First-principles data

Compound  Space group  System  Functional  Abbe number
PbICl  P4/nmm  gap: HSE06, wavelength: 589, thickness: 500  an independent-particle absorption spectrum (r²SCAN+rVV10, shifted to HSE06's gap)  10.6
beta-tetraphosphorus pentasulfide  -  gap: HSE06, wavelength: 589, thickness: 500  an independent-particle absorption spectrum (r²SCAN+D4, shifted to HSE06's gap)  12.3
RbKO  P4/nmm  gap: HSE06, wavelength: 589, thickness: 500  an independent-particle absorption spectrum (r²SCAN, shifted to HSE06's gap)  19.3
barium selenide (BaSe)  Cmcm  gap: G0W0, wavelength: 589, thickness: 500  an independent-particle absorption spectrum (r²SCAN+rVV10, shifted to G0W0's gap)  15.3
γ-lithium metaborate  -  gap: G0W0, wavelength: 589, thickness: 500  an independent-particle absorption spectrum (r²SCAN, shifted to G0W0's gap)  131.8
cadmium titanate (CdTiO3)  R3c  gap: HSE06, wavelength: 589, thickness: 500  an independent-particle absorption spectrum (r²SCAN, shifted to HSE06's gap)  20.8
K2FeAuF6  Fm-3m  gap: HSE06, wavelength: 589, thickness: 500  an independent-particle absorption spectrum (r²SCAN+U, shifted to HSE06's gap)  11.8
Na3LuSnO5  C2/m  gap: HSE06, wavelength: 589, thickness: 500  an independent-particle absorption spectrum (r²SCAN, shifted to HSE06's gap)  38.3
LiAg2IrF6  R-3  gap: HSE06, wavelength: 589, thickness: 500  an independent-particle absorption spectrum (r²SCAN, shifted to HSE06's gap)  39.7
Li2SiO3  C2/m  gap: HSE06, wavelength: 157, thickness: 500  an independent-particle absorption spectrum (r²SCAN, shifted to HSE06's gap)  95.8
calcium metatantalate (CaTa2O6)  Pmc2_1  gap: HSE06, wavelength: 589, thickness: 500  an independent-particle absorption spectrum (r²SCAN, shifted to HSE06's gap)  28.8
Ra3Cd2O3S2  R3m  gap: HSE06, wavelength: 589, thickness: 500  an independent-particle absorption spectrum (r²SCAN+rVV10, shifted to HSE06's gap)  13.6
CaLu2O4  Fd-3m  gap: HSE06, wavelength: 589, thickness: 500  an independent-particle absorption spectrum (r²SCAN, shifted to HSE06's gap)  44.4
CsFeO2  I-42d  gap: own, wavelength: 589, thickness: 500  r²SCAN+U  13.2
orthorhombic LuFeO3  Pnma  gap: HSE06, wavelength: 589, thickness: 500  an independent-particle absorption spectrum (r²SCAN+U, shifted to HSE06's gap)  18.8
B4 magnesium sulfide  -  gap: HSE06, wavelength: 589, thickness: 500  an independent-particle absorption spectrum (r²SCAN, shifted to HSE06's gap)  25.0
LiGaSe2  Pna21  gap: HSE06, wavelength: 589, thickness: 500  an independent-particle absorption spectrum (r²SCAN+rVV10, shifted to HSE06's gap)  13.8
SrEu2Cl6  P-3m1  gap: HSE06, wavelength: 589, thickness: 500  an independent-particle absorption spectrum (r²SCAN, shifted to HSE06's gap)  36.2
RbKP2O6  C2  gap: HSE06, wavelength: 589, thickness: 500  an independent-particle absorption spectrum (r²SCAN, shifted to HSE06's gap)  81.8
Lu3H2O3F  P4_2mc  gap: HSE06, wavelength: 589, thickness: 500  an independent-particle absorption spectrum (r²SCAN+rVV10, shifted to HSE06's gap)  40.4
TlMgPS4  I222  gap: HSE06, wavelength: 589, thickness: 500  an independent-particle absorption spectrum (r²SCAN+rVV10, shifted to HSE06's gap)  17.1
cadmium selenite (CdSeO3)  Pnma  gap: HSE06, wavelength: 589, thickness: 500  an independent-particle absorption spectrum (r²SCAN, shifted to HSE06's gap)  32.7
arsenic trioxide (As2O3)  Fdd2  gap: HSE06, wavelength: 589, thickness: 500  an independent-particle absorption spectrum (r²SCAN+rVV10, shifted to HSE06's gap)  28.1